a-InGaZnO₄ at a low density of 4.75 g/cm³, Ga atom (bonded to 4 O at 1.78 to 1.91 Å), sample 7, generated by quenching, no defect introduced
functional: r2SCAN
remark: such values missed their lab check; a learned potential made the glass; the sign means little, as η is near 1
quadrupole coupling C_Q of ⁷¹Ga: 20.2 MHz
field-gradient asymmetry η: 0.99